DFT results

Compound & Symmetry & Case & Theory & Remark & Result \\
\hline
Ni6BSi2 & P31m, No. 157 & neutral Si vacancy, 27-atom cell & AM05 & - & D(E) averaged from about 0.4 eV below to about 0.4 eV above EF 0.671 states/eV per atom \\
CaZrNb2O8 & I-4m2, No. 119 & - & PBEsol & - & bulk modulus 141 GPa \\
Pt2PdIn4(10-11) & R-3m, No. 166 & 3.6 Å film & PET-OMAD-S (machine-learned potential) & - & specific surface energy 0.8 J/m2 \\
La2YGaN & P4/mmm, No. 123 & neutral Y interstitial, 30-atom cell, from the pure elements & HSE06 & doubtful: it includes the strain energy of another functional's geometry & defect formation energy 4.1 eV \\
Zr3GaN2 & P63/mmc, No. 194 & As on the N site, 1 in 12 & PET-MAD-S 1.6 (machine-learned potential) & - & energy of substitution 3.8 eV \\
LiBaInCl6(11-20) & P312, No. 149 & 9.9 Å film & PBEsol & - & E_vac − E_VBM 7.3 eV \\
AsP2S6 & P-31m, No. 162 & - & vdW-DF3-opt1 & - & calculated Eg 0.0 eV \\
Fe4CoAl2 & R-3m, No. 166 & - & HSE06 & - & calculated Eg 0.0 eV \\